Relaxed structures from a DFT study of the recoil ejection of F from the surface of amorphous HfO2 with 6.7 OH per nm², then modified (OH replaced by F: 3.3 per nm²)

They can include metastable forms, forms that only their symmetry keeps from distorting, and reference structures, such as a clean host or a free molecule. Many lattices were held, and may come from another functional. Learned potentials proposed many of the starting structures, and made any amorphous part.

A slab (4 F, 10 H, 28 Hf and 59 O atoms), relaxed in r2SCAN with the first 49 atoms held:
101
Lattice="11.0452 0 0 -0.3012 10.8186 0 0 0 27" pbc="T T F"
H 3.936 6.808 2
O 4.147 7.473 2.655
H 0.503 1.544 3.021
H 2.618 3.776 3.006
O 1.034 0.885 3.479
O 1.971 3.436 3.627
H 6.892 8.544 3.691
O 1.544 9.102 3.869
O 9.528 8.735 4.066
Hf 3.057 7.979 4.209
H 4.377 10.627 4.22
O 2.018 6.307 4.3
O 4.565 9.685 4.311
O 6.901 8.257 4.61
Hf -0.088 9.996 4.559
O 10.165 4.413 4.75
Hf 2.333 1.742 4.914
O 4.261 1.958 4.916
Hf 1.026 4.792 4.981
H 6.879 6.044 4.958
O 9.872 0.572 5.287
O 6.962 5.309 5.578
O 7.571 2.533 5.751
Hf 8.725 8.243 5.782
O 1.72 0.124 5.932
Hf 5.617 9.168 6.042
O 1.548 3.061 6.13
Hf 8.717 4.309 6.109
O 3.958 7.954 6.117
Hf 5.618 2.347 6.356
O 9.403 6.454 6.389
O 10.53 9.066 6.431
O 5.564 0.263 6.567
Hf 8.797 1.012 6.78
O 7.66 9.826 6.836
O 0.983 5.385 6.872
O 5.046 4.194 6.951
O 6.887 7.56 6.973
O 9.74 2.813 7.215
Hf 6.206 5.764 7.69
O 1.466 8.172 7.661
Hf 0.733 10.249 7.7
Hf -0.152 6.857 7.828
Hf 0.517 3.438 7.92
O 7.726 4.499 7.956
O 4.279 2.079 8.061
O 6.846 1.814 8.203
Hf 3.387 7.977 8.179
O 5.192 9.052 8.168
O 10.043 0.168 8.219
O 1.042 1.479 8.361
O 4.2 6.138 8.382
O 2.85 10.205 8.526
Hf 5.155 0.314 8.629
O 10.303 5.032 8.615
O 9.348 8.107 8.713
Hf 7.335 8.745 8.743
Hf 4.117 3.96 8.901
O 2.143 4.025 9.119
O 6.699 6.941 9.398
Hf 7.566 3.062 9.526
O 6.637 10.52 9.47
O 5.964 4.492 9.739
O 0.466 9.86 9.788
Hf 10.851 1.038 10.004
O 0.296 6.905 9.954
O 8.93 1.669 10.121
O 0.022 3.13 10.197
O 2.825 8.137 10.204
O 4.461 0.243 10.627
Hf 10.239 5.13 10.597
Hf 2.331 10.239 10.614
O 3.929 2.867 10.695
Hf 9.913 8.529 10.689
O 7.908 8.943 10.767
O 8.396 4.325 10.931
O 6.657 1.967 10.968
Hf 7.125 5.915 11.016
Hf 7.94 0.171 11.114
O 1.674 1.256 11.091
Hf 1.958 3.372 11.111
O 3.227 5.312 11.228
O 9.04 6.693 11.265
Hf 1.878 6.812 11.394
O 9.654 10.537 11.399
O 0.776 5.038 11.776
Hf 4.991 1.692 11.963
O 0.305 8.077 12.209
O 5.872 6.05 12.461
F 2.394 9.59 12.456
O 6.577 0.224 12.684
H 0.571 8.729 12.873
F 5.418 3.441 13.025
Hf 4.211 5.157 13.048
O 2.754 3.51 13.079
O 2.889 6.836 13.205
H 6.038 10.372 13.335
F 4.048 1.08 13.561
H 2.86 2.766 13.693
H 2.849 7.427 13.965
F 4.249 5.303 14.96
